1. PtCuZn3Sn2 in P63/mmc: r2SCAN ρλ along the worst axis 25.7 ×10⁻¹⁶ Ω m²